Computed values

- intermetallic Zr2Co2Au [P4/mbm], neutral Zr vacancy (V_Zr), 30-atom simulation cell, with respect to the elemental phases: MACE-MPA-0 (machine-learned potential) formation enthalpy 3.50 eV
- Hf3ZrO8 (hafnium zirconium oxide) [Pmm2], neutral O vacancy (V_O) (site 3 of 6), 24-atom simulation cell, with respect to the elemental phases: GGA-PBEsol formation enthalpy 6.28 eV